Relaxed structures from a DFT study of these cases:
- an O vacancy with 2 N in place of 2 O beside it near the interface of amorphous HfO2 on amorphous Al2O3
- an O vacancy near the interface of amorphous HfO2 on amorphous Al2O3

They can include metastable forms and reference structures, such as a clean host or a free molecule. Learned potentials proposed many of the starting structures, and made any amorphous part.

A periodic cell (Al52Hf40N2O155, charge +2), relaxed in r2SCAN:
249
Lattice="11 0 0 0 11 0 0 0 23.3476" pbc="T T T"
Al 3.335 7.143 0.004
O 0.779 4.499 0.133
Hf 0.087 6.538 0.216
Hf 1.214 9.471 0.318
Hf 4.721 2.296 0.431
O 2.441 0.145 0.528
O 9.694 3.083 0.495
O 3.782 5.441 0.527
O 7.14 7.243 0.627
Hf 8.196 1.84 0.794
Hf 4.531 9.978 0.935
O 10.097 8.231 1.135
Hf 8.1 8.926 1.052
O 1.77 7.582 1.17
O 4.44 7.807 1.323
O 8.599 10.977 1.464
O 0.989 1.922 1.645
O 7.515 4.981 1.585
Hf 5.412 5.822 1.803
O 6.332 9.798 1.757
O 5.095 3.765 1.945
O 4.426 1.162 2.008
O 10.234 5.671 2.025
Hf 0.074 3.753 2.115
O 0.939 9.811 2.358
O 3.493 9.93 2.648
Hf 2.323 0.68 2.716
O 7.09 1.777 2.656
O 1.683 4.394 2.966
Hf 2.958 8.003 3.061
Hf 10.737 8.236 3.118
O 8.451 9.023 3.144
Hf 8.459 5.288 3.329
Hf 7.367 10.868 3.298
O 4 6.31 3.397
O 9.537 3.493 3.517
O 6.622 6.502 3.465
Hf 5.228 2.618 3.644
O 1.274 7.085 3.695
O 3.412 1.79 4.101
O 9.454 6.979 4.194
O 7.055 4.02 4.312
O 1.16 0.85 4.374
O 8.879 0.544 4.501
Hf 2.526 5.194 4.527
O 4.435 4.216 4.569
Hf 7.472 7.996 4.727
O 6.329 9.794 4.72
O 10.794 9.113 4.947
Hf 8.336 2.516 5.002
O 3.191 8.525 4.982
O 6.36 1.65 5.215
Hf 10.689 0.081 5.426
Hf 5.713 5.617 5.396
O 1.791 3.553 5.502
O 7.749 6.089 5.678
O 5.722 7.608 5.825
Hf 2.498 1.622 5.999
Hf 4.605 9.309 6.038
O 4.061 0.265 6.147
O 10.226 2.069 6.14
O 1.316 6.109 6.09
Hf 10.477 7.221 6.11
O 10.032 5.144 6.153
O 8.546 8.687 6.237
O 3.795 5.725 6.572
O 1.315 0.022 6.788
O 4.121 2.773 6.766
O 8.116 3.213 6.87
Hf 0.627 4.182 6.998
Hf 5.548 1.339 7.174
O 6.223 5.027 7.301
Hf 8.327 5.142 7.434
O 0.857 8.229 7.383
O 9.813 10.705 7.407
O 7.62 0.913 7.625
Hf 7.837 9.921 7.6
Hf 2.504 7.011 7.688
O 5.802 10.199 7.711
O 1.531 2.444 7.816
O 9.468 6.965 7.857
O 3.674 8.713 7.897
Hf 9.382 1.83 8.044
Hf 4.521 4.281 8.047
Hf 0.541 10.012 8.345
O 10.082 3.834 8.393
O 1.61 5.286 8.436
O 5.812 2.791 8.726
O 3.922 0.991 8.798
O 4.133 5.922 9.315
O 10.898 0.886 9.44
O 8.316 9.379 9.405
Hf 4.243 10.091 9.444
O 3.298 3.463 9.624
O 8.271 5.478 9.559
Hf 1.91 1.745 9.694
O 2.03 10.464 9.668
Hf 9.346 7.43 9.829
O 10.944 8.707 9.889
O 8.855 2.26 10.003
O 2.244 7.263 10.041
O 5.744 8.623 10.058
Hf 2.283 5.163 10.338
Hf 9.583 4.153 10.37
O 5.744 0.182 10.541
Hf 4.983 2.156 10.464
O 0.851 3.688 10.543
Hf 4.443 7.301 10.794
O 10.493 6.07 10.856
Hf 7.16 9.797 11.115
O 3.28 1.389 11.234
O 3.536 9.098 11.19
Hf 1.418 9.054 11.324
Hf 9.977 1.069 11.413
O 5.056 3.757 11.528
O 8.316 7.923 11.466
O 0.918 1.583 11.865
O 8.101 0.438 11.964
O 5.96 6.522 12.042
O 10.848 10.21 12.041
O 3.371 5.916 12.079
N 9.76 3.349 12.338
Al 0.665 3.381 12.346
Al 10.643 6.308 12.601
Al 5.27 5.004 12.677
Al 2.529 1.278 12.838
O 0.933 7.598 12.752
Al 7.405 7.258 12.852
O 6.755 9.068 12.945
O 0.92 5.12 12.968
O 6.61 2.526 13.249
O 2.064 10.381 13.169
O 2.192 3.053 13.338
O 8.967 6.067 13.269
Al 2.349 6.627 13.439
O 4.144 0.701 13.627
Al 8.116 1.395 13.596
N 6.692 3.999 13.647
O 9.863 0.828 13.701
Al 0.301 10.655 13.811
Al 8.62 4.274 13.888
O 3.471 8.022 13.908
Al 3.56 9.93 14.193
Al 5.537 1.486 14.293
O 4.775 5.539 14.359
O 6.917 0.383 14.52
O 6.802 7.223 14.642
Al 6.809 9.601 14.632
O 8.68 2.689 14.74
Al 1.709 4.101 14.73
O 1.013 1.172 14.801
Al 4.879 7.356 14.876
Al 10.366 2.084 15.01
O 2.205 5.812 15.045
O 10.956 3.859 15.196
O 5.127 9.354 15.172
O 10.838 9.63 15.183
Al 5.681 4.319 15.26
O 5.23 2.608 15.623
O 8.235 9.124 15.577
O 8.481 5.185 15.732
Al 8.245 7.225 15.827
O 3.136 10.74 15.754
Al 2.278 1.28 16.042
O 2.473 3.13 16.005
O 10.063 7.04 16.041
O 9.906 1.113 16.43
Al 10.333 5.187 16.364
Al 9.362 10.336 16.368
Al 0.126 8.409 16.453
O 4.324 7.116 16.551
Al 2.466 6.245 16.799
O 5.98 4.827 16.935
Al 4.332 10.206 17.014
O 1.7 7.888 17.117
Al 7.773 4.631 17.338
O 0.837 5.476 17.271
Al 5.628 2.222 17.351
O 7.345 2.785 17.442
O 7.418 7.093 17.418
O 5.429 0.528 17.55
Al 8.672 1.628 17.567
O 10.379 9.574 17.625
O 8.068 10.973 17.555
O 2.627 1.484 17.739
Al 5.65 7.472 17.696
Al 2.642 3.324 17.792
O 9.669 4.363 17.87
O 3.289 5.089 17.92
O 5.529 9.176 17.874
O 2.972 10.021 18.201
O 4.505 3.077 18.481
Al 5.007 4.894 18.494
Al 6.767 10.302 18.556
Al 2.132 8.607 18.686
O 1.221 3.48 18.892
Al 0.259 4.998 18.957
O 7.71 5.113 19.073
O 5.385 6.536 19.133
O 9.242 2.043 19.16
Al 8.023 7.002 19.235
Al 10.722 10.326 19.212
Al 2.726 0.463 19.263
O 7.584 8.894 19.415
O 0.888 0.599 19.497
O 9.74 6.948 19.465
Al 8.884 3.829 19.598
O 0.732 8.97 19.692
O 1.157 6.243 19.907
O 3.118 7.882 19.919
O 6.734 0.425 20.067
Al 1.009 2.265 20.168
O 2.768 1.962 20.294
O 5.4 4.426 20.295
Al 4.003 3.179 20.418
Al 0.029 7.533 20.437
O 9.484 10.747 20.372
Al 8.304 1.256 20.514
O 10.347 4.242 20.509
O 3.833 10.62 20.52
Al 2.726 6.286 20.755
O 7.892 3.032 20.861
Al 5.777 6.101 20.975
O 7.301 7.015 20.973
O 3.01 4.514 21.113
Al 7.277 8.765 21.141
Al 4.025 8.864 21.128
Al 5.332 0.299 21.253
O 5.114 2.235 21.43
Al 6.434 3.491 21.641
O 5.693 9.38 21.569
O 4.365 6.957 21.709
O 0.493 2.392 21.883
Al 9.577 10.616 22.118
O 0.105 8.07 22.155
O 8.514 1.004 22.301
Al 10.413 3.862 22.32
O 6.442 5.108 22.409
O 1.97 6.336 22.404
O 8.418 9.3 22.409
O 9.481 5.532 22.704
O 3.138 8.95 22.763
Al 2.534 4.551 22.89
O 0.11 10.941 22.881
O 5.198 0.404 23.036
O 2.848 2.787 23.216
Al 1.369 1.536 23.255
O 6.657 2.736 23.305
Al 7.823 5.731 23.322

A periodic cell (Al52Hf40N2O155, charge +2), relaxed in r2SCAN:
249
Lattice="11 0 0 0 11 0 0 0 23.3476" pbc="T T T"
Al 7.811 5.742 0.007
Al 3.316 7.159 0.02
O 0.764 4.513 0.144
Hf 0.069 6.553 0.226
Hf 1.201 9.488 0.336
Hf 4.703 2.304 0.445
O 2.435 0.161 0.541
O 9.68 3.097 0.517
O 3.77 5.448 0.527
O 7.131 7.248 0.669
Hf 8.184 1.854 0.822
Hf 4.528 9.99 0.962
O 10.077 8.236 1.135
Hf 8.089 8.939 1.072
O 1.749 7.592 1.185
O 4.43 7.821 1.327
O 8.592 10.983 1.483
O 7.51 4.961 1.599
O 0.981 1.925 1.66
Hf 5.393 5.817 1.819
O 6.324 9.808 1.796
O 4.436 1.144 2.011
O 5.087 3.755 1.96
O 10.223 5.665 2.029
Hf 0.074 3.755 2.118
O 0.915 9.821 2.365
Hf 2.344 0.694 2.72
O 7.1 1.771 2.675
O 3.474 9.925 2.671
O 1.689 4.388 2.964
Hf 2.932 7.991 3.068
Hf 10.717 8.242 3.117
O 8.457 9.008 3.157
Hf 8.458 5.255 3.337
O 3.963 6.285 3.344
Hf 7.375 10.86 3.34
O 9.544 3.463 3.51
O 6.617 6.451 3.495
Hf 5.273 2.609 3.66
O 1.24 7.092 3.706
O 3.45 1.805 4.097
O 9.448 6.948 4.186
O 7.074 3.971 4.344
O 1.224 0.827 4.396
O 8.934 0.511 4.495
Hf 2.571 5.147 4.513
O 4.479 4.22 4.571
Hf 7.488 7.936 4.724
O 6.383 9.737 4.756
Hf 8.372 2.475 5.001
O 3.21 8.448 4.992
O 10.803 9.09 4.955
O 6.424 1.57 5.201
Hf 10.745 0.053 5.423
O 1.863 3.5 5.487
Hf 5.748 5.55 5.499
O 7.781 6.027 5.704
O 5.75 7.548 5.845
Hf 2.584 1.582 6.007
Hf 4.633 9.26 6.025
O 4.154 0.225 6.057
O 10.283 2.031 6.138
O 10.079 5.07 6.103
O 1.377 6.041 6.064
Hf 10.525 7.156 6.082
O 8.602 8.576 6.237
O 3.857 5.637 6.643
O 4.242 2.738 6.788
O 1.391 10.973 6.782
O 8.154 3.139 6.882
Hf 0.682 4.131 6.966
Hf 5.599 1.25 7.21
O 0.901 8.163 7.342
O 6.293 4.952 7.39
Hf 8.395 5.076 7.425
O 9.868 10.633 7.394
Hf 7.883 9.84 7.547
O 7.668 0.838 7.628
Hf 2.559 6.943 7.672
O 5.848 10.11 7.673
O 1.611 2.419 7.778
O 9.569 6.852 7.862
O 3.703 8.662 7.862
Hf 9.429 1.757 8.02
Hf 4.607 4.164 8.168
Hf 0.629 9.929 8.306
O 10.128 3.786 8.373
O 1.538 5.294 8.438
O 3.867 0.818 8.608
O 5.843 2.654 8.873
O 0.046 0.815 9.344
O 4.135 5.862 9.33
O 8.341 9.186 9.313
Hf 4.302 9.993 9.421
Hf 2.179 1.631 9.575
O 3.223 3.461 9.61
O 8.336 5.387 9.556
O 2.103 10.33 9.687
Hf 9.394 7.348 9.825
O 10.965 8.665 9.893
O 8.967 2.186 9.976
O 2.254 7.257 9.97
O 5.772 8.455 10.001
Hf 9.657 4.079 10.316
Hf 2.273 5.149 10.306
O 5.868 0.014 10.361
O 0.778 3.759 10.598
Hf 5.413 2.105 10.799
Hf 4.485 7.196 10.828
O 10.477 6.016 10.951
Hf 7.206 9.636 11.012
O 3.596 1.331 11.157
O 3.613 9.005 11.209
Hf 10.276 0.867 11.268
Hf 1.514 8.908 11.27
O 8.298 7.815 11.449
O 5.004 3.872 11.568
O 8.438 0.111 11.686
O 1.2 1.543 11.679
O 3.227 5.981 12.084
O 0.078 10.143 12.08
O 5.953 6.507 12.165
N 9.931 2.966 12.284
Al 0.826 3.267 12.322
O 6.639 1.859 12.38
Al 2.792 1.281 12.746
Al 10.658 6.218 12.691
O 0.968 7.502 12.793
Al 5.336 4.966 12.854
Al 7.407 7.295 12.908
O 6.858 9.129 12.973
Al 8.159 1.217 13.1
O 0.757 4.909 13.122
O 8.901 6 13.286
O 2.231 10.535 13.251
O 2.25 2.976 13.387
O 9.032 2.982 13.524
Al 2.48 6.756 13.54
O 9.918 0.781 13.636
O 4.35 0.886 13.653
Al 0.434 10.664 13.856
N 6.469 3.953 13.998
O 3.53 8.163 13.959
Al 5.787 1.961 14.061
Al 8.178 4.54 14.115
Al 3.718 10.118 14.237
O 4.59 5.665 14.406
O 7.116 0.674 14.485
Al 6.836 9.91 14.571
Al 1.606 4.16 14.703
O 6.839 7.189 14.695
O 0.966 1.162 14.946
Al 10.411 2.079 14.885
Al 4.918 7.478 14.916
O 2.08 5.895 15.065
O 5.237 9.472 15.155
O 10.819 9.641 15.165
O 10.89 3.785 15.303
Al 5.387 4.399 15.407
O 8.172 9.291 15.575
O 5.089 2.624 15.699
O 8.476 4.971 15.818
O 3.237 10.87 15.787
Al 8.161 7.499 15.916
Al 2.353 1.404 16.024
O 2.437 3.26 16.014
O 9.917 7.086 16.085
O 9.559 1.317 16.217
Al 9.307 10.48 16.337
Al 10.256 5.148 16.418
Al 0.044 8.456 16.466
O 4.297 7.236 16.57
Al 2.361 6.303 16.813
O 5.882 4.934 17.019
O 1.617 7.942 17.139
Al 4.321 10.307 17.101
O 0.751 5.532 17.291
Al 5.521 2.263 17.382
Al 7.659 4.678 17.407
O 7.24 2.852 17.471
O 7.368 7.147 17.458
O 8.049 0.024 17.62
Al 8.552 1.7 17.601
O 10.342 9.719 17.586
O 5.411 0.586 17.719
O 2.622 1.569 17.744
Al 5.589 7.529 17.749
Al 2.584 3.409 17.808
O 3.224 5.184 17.935
O 5.508 9.236 17.91
O 9.626 4.416 17.969
O 2.919 10.081 18.213
O 4.427 3.163 18.527
Al 4.923 4.968 18.566
Al 6.742 10.355 18.616
Al 2.083 8.664 18.698
O 1.184 3.543 18.919
Al 0.198 5.052 18.993
O 7.654 5.167 19.13
O 9.192 2.084 19.167
O 5.33 6.602 19.192
Al 10.677 10.398 19.211
Al 2.686 0.527 19.271
Al 7.984 7.044 19.288
O 0.846 0.669 19.481
O 9.703 6.985 19.491
O 7.559 8.928 19.451
Al 8.852 3.879 19.637
O 0.663 9.022 19.674
O 1.113 6.292 19.929
O 3.058 7.937 19.941
O 6.727 0.446 20.138
Al 0.972 2.322 20.189
O 2.724 1.997 20.326
O 5.362 4.471 20.34
Al 3.964 3.211 20.444
O 9.462 10.793 20.397
Al 10.993 7.587 20.453
O 3.799 10.661 20.531
Al 8.287 1.293 20.551
O 10.321 4.262 20.55
Al 2.683 6.327 20.774
O 7.862 3.067 20.888
Al 5.747 6.138 21.025
O 7.268 7.056 21.018
O 2.964 4.548 21.116
Al 3.981 8.904 21.147
Al 7.242 8.807 21.175
Al 5.298 0.329 21.275
O 5.08 2.265 21.449
O 5.651 9.402 21.587
Al 6.403 3.52 21.671
O 4.321 6.987 21.724
O 0.466 2.41 21.906
Al 9.565 10.643 22.142
O 0.092 8.105 22.167
O 8.515 1.038 22.33
Al 10.392 3.876 22.35
O 6.418 5.135 22.447
O 1.942 6.358 22.425
O 8.395 9.333 22.43
O 9.46 5.55 22.721
O 3.111 8.971 22.784
Al 2.514 4.568 22.901
O 0.105 10.962 22.89
O 5.187 0.416 23.051
O 2.831 2.803 23.226
Al 1.353 1.545 23.266
O 6.64 2.743 23.322

A periodic cell (Al52Hf40N2O155, charge +2), relaxed in r2SCAN:
249
Lattice="11 0 0 0 11 0 0 0 23.3476" pbc="T T T"
Al 3.31 7.163 0.021
O 0.765 4.519 0.143
Hf 0.057 6.56 0.213
Hf 1.195 9.491 0.375
Hf 4.709 2.316 0.467
O 9.69 3.072 0.503
O 3.762 5.457 0.532
O 2.422 0.156 0.573
O 7.152 7.293 0.57
Hf 8.19 1.838 0.831
Hf 4.527 9.994 0.971
Hf 8.101 8.948 1.107
O 1.76 7.583 1.156
O 10.11 8.262 1.151
O 4.43 7.836 1.328
O 8.619 10.986 1.502
O 7.47 5.004 1.556
O 0.99 1.931 1.689
O 6.335 9.836 1.786
Hf 5.335 5.828 1.874
O 4.409 1.19 2.038
O 5.072 3.776 1.978
O 10.208 5.69 2.023
Hf 0.072 3.771 2.134
O 0.948 9.769 2.416
O 7.072 1.77 2.663
O 3.49 9.961 2.668
Hf 2.347 0.72 2.781
O 1.661 4.376 3.012
Hf 2.894 8.036 3.066
Hf 10.682 8.213 3.168
O 8.432 9.001 3.185
Hf 8.415 5.259 3.289
O 3.903 6.312 3.339
Hf 7.379 10.878 3.367
O 9.534 3.484 3.511
O 6.601 6.468 3.509
Hf 5.253 2.64 3.689
O 1.232 7.09 3.702
O 3.444 1.833 4.164
O 9.38 6.92 4.236
O 7.093 4.008 4.356
O 8.921 0.563 4.522
O 1.214 0.855 4.457
O 4.47 4.242 4.617
Hf 2.53 5.207 4.57
O 6.334 9.774 4.747
Hf 7.407 7.941 4.76
O 3.14 8.608 4.956
O 10.744 9.104 4.974
Hf 8.357 2.533 5.056
O 6.406 1.626 5.223
Hf 10.722 0.062 5.465
O 1.861 3.537 5.571
Hf 5.635 5.575 5.668
O 7.648 6.106 5.883
O 5.672 7.62 5.854
Hf 4.565 9.317 6.042
O 4.146 0.318 6.111
Hf 2.565 1.638 6.115
O 1.195 6.035 6.052
O 10.227 2.082 6.207
O 9.917 5.056 6.181
Hf 10.373 7.161 6.161
O 8.536 8.605 6.27
O 3.701 5.953 6.36
O 1.35 0.013 6.835
O 8.018 3.148 6.952
Hf 0.555 4.127 6.975
O 4.288 2.886 7.055
Hf 5.615 1.315 7.219
O 0.791 8.176 7.359
O 9.828 10.62 7.421
Hf 8.275 5.087 7.533
O 7.659 0.809 7.634
O 6.141 5.015 7.578
Hf 2.473 6.926 7.61
Hf 7.836 9.815 7.639
O 5.792 10.179 7.704
O 1.504 2.44 7.839
O 3.582 8.71 7.872
O 9.452 6.864 7.953
Hf 9.379 1.752 8.084
O 10.02 3.772 8.435
O 1.347 5.357 8.43
Hf 0.578 9.93 8.353
O 3.745 0.895 8.628
Hf 4.753 4.014 8.7
O 5.923 2.404 9.069
O 3.887 5.914 9.131
O 10.913 0.807 9.405
O 8.329 9.176 9.416
Hf 4.223 10.091 9.382
Hf 2.073 1.696 9.635
O 3.016 3.553 9.731
O 8.302 5.387 9.678
O 2.031 10.401 9.73
O 5.698 8.509 9.838
Hf 9.389 7.336 9.918
O 10.927 8.687 9.942
O 8.843 2.178 10.059
O 2.155 7.319 10.094
Hf 1.981 5.227 10.315
Hf 9.582 4.036 10.391
O 5.789 10.971 10.492
O 0.659 3.598 10.577
Hf 4.309 7.303 10.586
O 10.656 5.975 10.901
Hf 5.522 1.957 11.041
O 5.309 4.003 11.045
Hf 7.092 9.489 11.07
O 3.605 1.457 11.242
O 3.585 9.103 11.175
Hf 10.12 0.84 11.325
Hf 1.487 8.976 11.336
O 8.214 7.641 11.518
O 8.227 0.129 11.729
O 1.129 1.44 11.716
O 5.719 6.793 11.909
O 3.387 5.809 11.959
O 10.89 10.09 12.104
Al 0.854 3.18 12.316
N 9.935 2.971 12.38
Al 5.231 5.164 12.403
Al 10.92 6.216 12.661
Al 2.705 1.171 12.754
O 6.452 1.92 12.828
O 1.188 7.459 12.778
Al 7.193 7.024 12.918
O 1.038 4.875 12.953
O 6.755 9.015 12.988
O 2.082 10.39 13.147
Al 8.008 1.084 13.243
O 2.27 2.852 13.39
O 9.386 6.08 13.444
N 6.815 5.022 13.451
Al 2.686 6.567 13.515
O 9.009 2.961 13.616
O 4.181 0.614 13.712
O 9.788 0.732 13.651
Al 0.312 10.614 13.835
Al 8.476 4.695 13.981
O 3.503 8.119 13.957
Al 3.515 9.94 14.208
O 4.526 5.789 14.252
Al 5.581 1.372 14.479
O 7.09 0.347 14.577
Al 6.825 9.577 14.649
Al 1.699 4.061 14.685
Al 10.356 2.091 14.826
O 6.759 7.357 14.814
O 0.889 1.129 14.86
Al 5.772 4.751 15.001
Al 4.862 7.527 14.975
O 2.114 5.803 15.07
O 5.471 3.012 15.203
O 10.934 3.803 15.219
O 5.13 9.444 15.236
O 10.781 9.623 15.188
O 8.232 9.202 15.659
O 2.919 10.617 15.742
O 8.49 5.033 15.762
Al 2.237 1.249 16.022
O 2.488 3.106 15.978
Al 8.213 7.432 15.969
O 9.557 1.31 16.195
O 9.961 7.065 16.193
Al 9.325 10.462 16.313
Al 10.3 5.156 16.384
O 5.177 0.891 16.465
Al 0.059 8.458 16.5
O 4.342 7.299 16.65
O 5.963 4.942 16.837
Al 2.338 6.258 16.813
Al 4.357 10.322 16.845
Al 5.535 2.529 16.959
O 1.643 7.923 17.129
O 7.267 2.842 17.342
Al 7.716 4.634 17.349
O 0.77 5.491 17.293
O 7.39 7.208 17.518
O 8.042 0.014 17.614
Al 8.545 1.685 17.569
O 10.369 9.758 17.601
O 2.556 1.477 17.726
Al 2.625 3.326 17.767
Al 5.636 7.696 17.799
O 9.631 4.364 17.902
O 3.24 5.15 17.892
O 5.632 9.475 17.906
O 3.091 10.062 18.191
O 4.496 3.133 18.297
Al 4.965 4.998 18.405
Al 2.174 8.674 18.653
Al 7.01 10.209 18.753
O 1.212 3.513 18.89
Al 0.229 5.029 18.988
O 9.173 2.067 19.134
O 7.674 5.119 19.073
O 5.368 6.623 19.146
Al 10.731 10.387 19.233
Al 2.728 0.488 19.257
Al 8.037 6.954 19.299
O 9.763 6.884 19.482
O 0.905 0.633 19.556
Al 8.882 3.851 19.604
O 7.689 8.827 19.563
O 0.719 8.99 19.627
O 1.17 6.258 19.907
O 3.099 7.932 19.927
O 6.73 0.448 20.06
O 2.809 2.019 20.23
Al 1.046 2.317 20.191
O 5.373 4.45 20.201
Al 4.022 3.235 20.401
Al 0.05 7.555 20.423
O 9.477 10.791 20.384
Al 8.302 1.294 20.542
O 10.347 4.231 20.525
O 3.807 10.658 20.551
Al 2.721 6.317 20.768
O 7.901 3.062 20.884
Al 5.729 6.088 20.968
O 7.293 6.949 21.027
O 3.015 4.538 21.125
Al 3.998 8.897 21.154
Al 5.315 0.322 21.266
Al 7.27 8.683 21.281
O 5.121 2.257 21.401
O 5.691 9.388 21.543
Al 6.433 3.479 21.662
O 4.343 6.976 21.709
O 0.516 2.409 21.902
O 0.076 8.085 22.135
Al 9.569 10.633 22.139
O 8.489 1.009 22.318
Al 10.402 3.868 22.345
O 6.377 5.089 22.393
O 1.951 6.353 22.403
O 8.426 9.316 22.452
O 9.449 5.528 22.707
O 3.122 8.973 22.779
Al 2.519 4.568 22.899
O 0.097 10.956 22.907
O 5.166 0.42 23.042
O 2.844 2.801 23.229
Al 1.361 1.546 23.298
O 6.647 2.727 23.319
Al 7.77 5.752 23.288
